r2SCAN meta-GGA predicts that the (001) surface of zirconium titanate (No. 4) (15.4 Å film) has a mean distance to the nearest neighbour of 1.977 Å, a distance between the film's outermost nuclei of 14.49 Å and a shortest distance between two atoms of 1.878 Å.